Simulation summary

[a mean-field microkinetic model on RPBE//rev-vdW-DF2 (worse than guessing on published processes)] thermal ALD of CoAl on Al/Co-terminated CoAl(110) from CoCp2, then Al(CH3)3, then H2, doses: 10 Pa for 2 s then 100 Pa for 10 s then 100 Pa for 10 s, with 5 s purges (remark: this model missed its lab check; the model has no sink for the precursor's carbon, so any that stays limits growth; no growth of CoAl, with solid C favoured; that may be false, as this functional puts deposition too far uphill): net Al growth per cycle (100 °C) = 0.00 atoms/nm², net Co growth per cycle (100 °C) = 0.00 atoms/nm²